{"formula": "amorphous indium-zinc oxide (1:2 In:Zn)", "case": "Zn atom (bonded to 4 O at 1.90 to 2.06 Å) (the lower in coupling of 2 such), defect-free quenched configuration #5", "xc": "HSE06 on r2SCAN geometries", "remark": "such values missed their lab check; a learned potential made the glass", "quadrupole coupling C_Q of ⁶⁷Zn [MHz]": 18.7}
{"formula": "amorphous Ga-Zn oxide (Ga:Zn = 1:1)", "case": "Zn atom (bonded to 4 O at 1.91 to 1.99 Å), defect-free, quenched sample 7", "xc": "HSE06 on r2SCAN geometries", "remark": "such values missed their lab check; a learned potential made the glass", "quadrupole coupling C_Q of ⁶⁷Zn [MHz]": 19.4}
{"formula": "amorphous indium-zinc oxide (1:5 In:Zn)", "case": "Zn atom (bonded to 3 O; to 4 O without the defect; 2.22 Å from the defect) at an O vacancy (charge +2; the missing O was bonded to 4 Zn; nearest metals Zn at 1.9 Å, Zn at 2.2 Å, Zn at 2.5 Å, Zn at 2.5 Å and Zn at 3.3 Å)", "xc": "r²SCAN", "remark": "such values missed their lab check; a learned potential made the glass", "quadrupole coupling C_Q of ⁶⁷Zn [MHz]": 54.6, "field-gradient asymmetry η": 0.16}
{"formula": "amorphous gallium-zinc oxide (1:5 Ga:Zn)", "case": "Zn atom (bonded to 4 O; 2.44 Å from the defect) at interstitial H (charge +1; as a hydroxyl; nearest metals Ga at 2.4 Å, Zn at 2.4 Å, Zn at 2.5 Å, Ga at 2.6 Å and Zn at 2.7 Å)", "xc": "LAK on r2SCAN geometries", "remark": "such values missed their lab check; a learned potential made the glass", "quadrupole coupling C_Q of ⁶⁷Zn [MHz]": -28.2}
{"formula": "amorphous gallium-zinc oxide (1:2 Ga:Zn)", "case": "Zn atom (bonded to 4 O; 3.30 Å from the defect) at an O vacancy holding one H (charge -1; as H on metal; the missing O was bonded to 4 Zn; nearest metals Zn at 1.7 Å, Zn at 2.0 Å, Zn at 2.3 Å, Zn at 2.7 Å and Zn at 3.3 Å)", "xc": "r²SCAN", "remark": "such values missed their lab check; a learned potential made the glass; it may ionize in a larger cell; metals trap two of the electrons, and in HSE06 such forms are almost never as stable as charge +1; includes a lasting rearrangement of the glass", "quadrupole coupling C_Q of ⁶⁷Zn [MHz]": 26.4, "field-gradient asymmetry η": 0.86}